r²SCAN gives Na$_2$ZnPtO$_4$ [P2/m] a magnetic moment of 0.00 μB per atom.